Calculated properties

crystal; symmetry; functional; m_h* (harmonic average over directions) [m_0]
ZnIn6GeN8; P3m1, no. 156; mBJ; 0.308